Computed values

r2SCAN+rVV10 gives a single W adatom on free-standing monolayer h-BN with a six-atom ring vacancy (where it lands) (remark: this method missed its lab check) an atom-to-midplane distance of the sheet of 0.00 Å.